Computed values

## C40 VSi2(0001) / 4 atomic planes of hcp Ru(0001) / C40 VSi2(0001) junction, listed from the bottom up, matched at 1:3:1 surface cells, strained by up to 2.2%, close-packed rows parallel
r²SCAN results
remark: an idealized interface
interlayer spacing (between the lower VSi2 and the Ru): 2.07 Å
minimum Si-Ru distance between the bottom VSi2 layer and the Ru layer: 2.47 angstrom
minimum V-Ru distance between the bottom VSi2 layer and the Ru layer: 2.62 angstrom